Computed values

1. a-InGaZnO4 cooled at a rate of 3 × 10¹² K/s, O atom (bonded to 2 In, 1 Ga and 1 Zn; to 2 In and 2 Zn without the defect; 3.36 Å from the defect) at an O vacancy holding two H (charge +2; as one H on metal and a hydroxyl; the missing O was bonded to 1 In, 1 Ga and 2 Zn; nearest metals Ga at 1.9 Å, Zn at 2.1 Å, Zn at 2.5 Å, In at 2.6 Å and Ga at 3.5 Å): LAK on r2SCAN geometries (remark: such values missed their lab check; a learned potential made the glass; includes a lasting rearrangement of the glass) ¹⁷O quadrupolar coupling constant C_Q -1.98 MHz